First-principles data

| compound | symmetry | system | functional | remark | isotropic hyperfine parameter a(⁶⁹Ga) [MHz] | dipolar hyperfine coupling T(⁶⁹Ga) (A∥ = A$_{iso}$ + 2T) [MHz] |
|---|---|---|---|---|---|---|
| wurtzite GaN | P63mc | Ca on Ga's site next to Mn on Ga's site, charge -1, spin 2, about Cs symmetry, nucleus: Ga with 4 N at 1.92 to 1.96 Å, 3.21 Å from the atom with the most spin, mean of 2 alike | DD-PBE0 on HSE06 geometries | the isotropic part lacks core polarization | 15.3 | 1.02 |
| β-Ga$_{2}$O$_{3}$ | C2/m | $\mathrm{N_{O}}$–$\mathrm{Ge_{Ga}}$ center, charge +1, spin 1/2, on the Ga site with 4 O at a mean 1.84 Å and the O site with 3 Ga at a mean 1.87 Å, about C1 symmetry, nucleus: Ga with 3 O at 1.83 to 1.86 Å and 1 N at 1.91 Å, 1.91 Å from the atom with the most spin | HSE | the isotropic part lacks core polarization | -103 | 2.22 |